First-principles data

crystal & symmetry & case & method & remark & result \\
\hline
LaYCu2Sb4 & P4mm & -2.4% uniaxial strain along [100] & GGA-PBEsol & - & DOS within ~0.2 eV of E$_{F}$ 0.275 states/eV per atom; strain energy 4.293 meV per atom; uniaxial tensile stress (negative in compression) -2.451 GPa \\
tetragonal CsO$_{2}$ & I4/mmm & +2% biaxial strain in the (001) plane, other dimensions held & LDA & - & DOS within ~0.2 eV of E$_{F}$ 2.112 states/eV per atom; avg. Fermi velocity v$_{F}$ 1.047 10⁵ m/s; strain energy 4.084 meV per atom; direction-averaged in-plane stress σ$_{ip}$ (positive for tension) 1.408 GPa \\
orthorhombic Ge$_{2}$Si$_{4}$W$_{3}$ & Fmm2 & -0.8% biaxial strain in the (010) plane & r²SCAN & doubtful & DOS within ~0.2 eV of E$_{F}$ 0.081 states/eV per atom \\
trigonal GaNbS$_{2}$Se$_{2}$ & P3m1 & - & GGA-PBE & - & DOS within ~0.2 eV of E$_{F}$ 0.787 states/eV per atom \\
cubic CdSb & Fm-3m & - & LDA & - & DOS within ~0.2 eV of E$_{F}$ 0.500 states/eV per atom; avg. Fermi velocity v$_{F}$ 11.24 10⁵ m/s \\
PtAgCuAl & Pmmm & -1% biaxial strain in the (001) plane & LDA & - & DOS within ~0.2 eV of E$_{F}$ 0.358 states/eV per atom; avg. Fermi velocity v$_{F}$ 7.202 10⁵ m/s; strain energy 2.256 meV per atom; direction-averaged in-plane stress σ$_{ip}$ (positive for tension) -2.646 GPa \\
hexagonal BInNP & P-6m2 & on the lattice of GaBNP & LDA & - & DOS within ~0.2 eV of E$_{F}$ 0.121 states/eV per atom \\
cubic Bi & Fm-3m & - & GGA-PBEsol & - & DOS within ~0.2 eV of E$_{F}$ 0.719 states/eV per atom; avg. Fermi velocity v$_{F}$ 12.68 10⁵ m/s; energy relative to the C2/m phase 111.2 meV per atom \\
tetragonal CuPbTe$_{2}$ & P4/mmm & - & r²SCAN & doubtful & DOS within ~0.2 eV of E$_{F}$ 0.597 states/eV per atom; avg. Fermi velocity v$_{F}$ 5.350 10⁵ m/s \\
trigonal Ge$_{2}$Te$_{5}$Ti$_{2}$ & P-3m1 & - & rev-vdW-DF2 & - & DOS within ~0.2 eV of E$_{F}$ 0.736 states/eV per atom \\
monoclinic O$_{6}$Ti$_{3}$V & Pm & +1% uniaxial strain along [010] & GGA-PBEsol & - & DOS within ~0.2 eV of E$_{F}$ 0.448 states/eV per atom; spin polarization P close to the Fermi level -2.25 %; largest atomic spin magnetic moment 0.241 μ_B; strain energy 0.824 meV per atom; uniaxial tensile stress (negative in compression) 2.786 GPa \\
tetragonal Fe$_{3}$NiPt$_{2}$ & P4/mmm & - & LDA & not the ground state & DOS within ~0.2 eV of E$_{F}$ 1.029 states/eV per atom; spin polarization P close to the Fermi level -68.17 %; largest atomic spin magnetic moment 2.873 μ_B \\
tetragonal MoO$_{5}$W & I4mm & - & LDA & - & DOS within ~0.2 eV of E$_{F}$ 0.393 states/eV per atom \\
orthorhombic CdPbSn & Fmmm & - & LDA & - & DOS within ~0.2 eV of E$_{F}$ 0.397 states/eV per atom \\
monoclinic Al$_{5}$CoCu$_{3}$ & P2/m & - & GGA-PBEsol & - & DOS within ~0.2 eV of E$_{F}$ 0.446 states/eV per atom; spin polarization P close to the Fermi level -13.71 %; largest atomic spin magnetic moment 0.560 μ_B \\
cubic Cu & Im-3m & - & GGA-PBE & - & DOS within ~0.2 eV of E$_{F}$ 0.317 states/eV per atom; avg. Fermi velocity v$_{F}$ 10.74 10⁵ m/s; E − E$_{fcc}$ 30.39 meV per atom \\
orthorhombic HfO$_{4}$W & Cmmm & -1% uniaxial strain along [001] & GGA-PBEsol & - & DOS within ~0.2 eV of E$_{F}$ 0.704 states/eV per atom \\
monoclinic Hf$_{5}$Nb$_{3}$ & Pm & - & WC & - & DOS within ~0.2 eV of E$_{F}$ 1.131 states/eV per atom \\
tetragonal IrKLuO$_{4}$ & I4mm & - & vdW-DF-cx & - & DOS within ~0.2 eV of E$_{F}$ 0.681 states/eV per atom \\
Ta & Im-3m & +4.5% biaxial strain in the (110) plane, other dimensions held & LDA & - & DOS within ~0.2 eV of E$_{F}$ 1.551 states/eV per atom; avg. Fermi velocity v$_{F}$ 5.204 10⁵ m/s \\
Ni6SiTe2 & I4mm & - & GGA-PBE & - & DOS within ~0.2 eV of E$_{F}$ 0.585 states/eV per atom \\
MnPd2Cu & Fm-3m & - & GGA-PBEsol & - & DOS within ~0.2 eV of E$_{F}$ 0.267 states/eV per atom; spin polarization P close to the Fermi level 10.22 %; largest atomic spin magnetic moment 3.785 μ_B \\
hexagonal Cl$_{2}$P$_{2}$TaY & P-6m2 & on the lattice of ScTaP2Cl2 & SCAN & - & DOS within ~0.2 eV of E$_{F}$ 0.616 states/eV per atom \\
orthorhombic MgSi & Cmcm & - & r²SCAN & - & DOS within ~0.2 eV of E$_{F}$ 0.329 states/eV per atom; avg. Fermi velocity v$_{F}$ 7.409 10⁵ m/s \\
L12 Al$_{3}$Ta & - & - & GGA-PBEsol & - & DOS within ~0.2 eV of E$_{F}$ 0.565 states/eV per atom; avg. Fermi velocity v$_{F}$ 5.592 10⁵ m/s \\
monoclinic NiPt$_{3}$Si$_{4}$ & Pm & +2% biaxial strain in the (010) plane & LDA & - & DOS within ~0.2 eV of E$_{F}$ 0.303 states/eV per atom \\
hexagonal ordered Ta$_{0.5}$Nb$_{0.5}$N & P-6m2 & +4.5% uniaxial strain along [11-20], other dimensions held & GGA-PBEsol & - & DOS within ~0.2 eV of E$_{F}$ 0.076 states/eV per atom; strain energy 38.74 meV per atom; uniaxial tensile stress (negative in compression) 24.78 GPa \\
trigonal GePt & P-3m1 & on the lattice of SnGe & r²SCAN & - & DOS within ~0.2 eV of E$_{F}$ 0.474 states/eV per atom \\
WMoTe4 & - & sheet, +0.75% biaxial strain in its plane & GGA-PBEsol & - & DOS within ~0.2 eV of E$_{F}$ 0.186 states/eV per atom; strain energy 1.376 meV per atom; average in-plane stress (tensile positive) 0.959 N/m \\
tetragonal ordered Nb$_{0.5}$Ta$_{0.5}$B & P4/mmm & on the lattice of NbTaC2 & LDA & - & DOS within ~0.2 eV of E$_{F}$ 0.194 states/eV per atom; avg. Fermi velocity v$_{F}$ 5.866 10⁵ m/s \\
tetragonal CuO$_{6}$Pb$_{2}$W & I4/m & - & GGA-PBEsol & - & DOS within ~0.2 eV of E$_{F}$ 0.293 states/eV per atom \\
PdTeSe & P3m1 & - & optB88-vdW & - & DOS within ~0.2 eV of E$_{F}$ 0.453 states/eV per atom; avg. Fermi velocity v$_{F}$ 5.860 10⁵ m/s \\